| Compound | Space group | Case | Method | Redness a* less yellowness b* |
|---|---|---|---|---|
| Cu32GaGe3Li16Si12 | I4mm | - | r²SCAN | 32 |
| Au3Ge3Li10Te2 | R3m | wavelength: 633, thickness: 10 | r²SCAN | 0.0 |
| Ga2NaNi | Cmcm | - | r2SCAN+rVV10 | -9.0 |
| SSiY | P31m | - | r²SCAN | 4.0 |